Calculations on NbPtAl (F-43m) with HSE12 yield a calculated lowest direct bandgap of 0.913 eV and a reciprocal of the direction-averaged inverse hole effective mass of 0.224 mₑ.
With PET-MAD-S 1.6 (machine-learned potential), we obtain for Rb3ZnF6 (P-1) a GH of 13.41 GPa, a VRH-averaged elastic modulus E of 35.97 GPa, a Voigt-Reuss-Hill Poisson ratio ν_VRH of 0.342, an isotropic aggregate VP of 3.734 km s⁻¹, a speed of sound (shear waves, polycrystal) of 1.831 km s⁻¹ and a Debye temperature from elastic wave velocities of 233.2 K.
With MACE-MPA-0 (machine-learned potential), we obtain for CaMgSe2 (P4/mmm) (remark: without LO-TO splitting) a highest phonon wavenumber at q = 0 (without LO–TO splitting) of 217 cm⁻¹.
With r2SCAN, we obtain for LuSc3In4 (I4/mmm) (remark: without LO-TO splitting) a highest phonon wavenumber at q = 0 (without LO–TO splitting) of 235 cm⁻¹.